formula  symmetry  theory  G-modulus [GPa]  Young modulus [GPa]
La₂UO₆  P3̄m1  r2SCAN meta-GGA  63  167
LuMgTl  P6̄2m  r2SCAN meta-GGA  46.5  112
Rh₃O₅F  Pmn2₁  DFT (PBE)  72  193
Ti₂ZnB₂  P6̄m2  DFT (PBE)  44  120